DFT results

Calculations on ClO2F (No. 2) with r2SCAN+rVV10 yield a formation energy of -0.31 eV per atom.
With r²SCAN, we obtain for Y2Mn3Co14 (No. 166) a net magnetic moment of 1.71 μB per atom.
With r²SCAN, we obtain for SrEu2Cl6 (No. 164) (gap: HSE06, wavelength: 589, thickness: 500) a calculated Kane energy of the transition across the least direct gap of 0.00 eV.
Calculations on BiGeF5 (No. 4) with PBE yield a net magnetic moment of 0.00 μB per atom.
With r2SCAN+rVV10, we obtain for BiIn2GaS6 (No. 11) a volume of 23.3 Å³ per atom.
With r2SCAN0, we obtain for Rb2NaBF6 (No. 225) a calculated band gap of 10.49 eV.
Calculations on Li2CrH4 (No. 55) with r²SCAN yield a density of 2.07 g/cm³, an energy above competing phases of 1 meV/atom, a cohesive energy of 2.55 eV/atom and a states at Fermi level of 0.12 per eV per atom.
Calculations on chalcopyrite-type CuPN2 with HSE06 yield a calculated least direct gap of 3.72 eV, a density of 5.30 g/cm³ and an energy above competing phases of -13 meV/atom.
Calculations on CsAgTe2 (P4/nmm) with r2SCAN+rVV10 yield a net magnetic moment of 0.00 μB per atom.
Calculations on RbAu2As (No. 141) with HSE06 yield a calculated least direct gap of 1.34 eV.
Calculations on TaFe4As2 (P42/mnm) with r²SCAN yield a calculated band gap of 0.00 eV.
With r²SCAN, we obtain for Ac3Au3Sb4 (No. 220) a density of 10.23 g/cm³, an energy above competing phases of -90 meV/atom and a cohesive energy of 4.18 eV/atom.